Calculated properties

We ran r²SCAN+rVV10 on C15 ScNi2(111) deposited on hexagonal Hf(0001) and found that its work of separation is 4.67 J/m², its shortest distance across is 2.42 Å and its contact potential is 0.140 eV.